First-principles data

Q: What does EAM (force field) give for Au3Cu (space group Pm-3m)?
A: The K_0 is 157 GPa.

Q: What does r²SCAN give for SiGe (space group Cm)?
A: The heat of formation is 0.01 eV/atom.

Task: estimate the CHGNet 0.3.0 (machine-learned potential) result for Rh2WTi (space group P4/mmm) ((001) in-plane biaxial strain of +1.6%).
Answer: cell volume per atom 15.1 Å³ per atom

Task: estimate the PBEsol result for AgInS2 (space group P3m1).
Answer: crystallographic density D_x 4.937 g/cc, mean nearest-neighbour distance 2.454 Å, a-axis lattice constant 4.089 Å, lattice parameter c 6.662 Å and average distance from the S site to its 4 nearest neighbors 2.507 Å
Experimentally, AgInS2 (chalcopyrite, I-42d) has a density of 4.97 g/cm³.